Calculations on a single Ta adatom on Ru(0001) under 1.5% of biaxial compression with r²SCAN+rVV10 (remark: not checked against measurements) yield a hopping diffusion barrier in the easiest direction of 0.541 eV.